First-principles data

a-SiO2 (4.1 OH/nm²), band of the O-H stretch of hydrogen-bonded OH bonded to Si (the lower in wavenumber of 2 such; one mode per cell) at the reacting site before the step O-H* + Si(nPr)(OMe)3 → O-Si(OMe)3* + C3H8, 1.5 nm² supercell
functional: rev-vdW-DF2
remark: such values missed their lab check in r2SCAN+rVV10; one small patch, and a learned potential made the glass
harm. freq.: 3288 cm-1